First-principles data

We ran PBEsol on Cd₂Au₆Mn (C2/m) (remark: not the ground state) and found that its formation energy from the elements is -0.11 eV atom⁻¹. When SnIn₇Pt₄Rh₂ (Pm) is calculated with vdW-DF2 (remark: doubtful: it includes the strain energy of another functional's geometry), the formation energy from the elements is -0.22 eV atom⁻¹.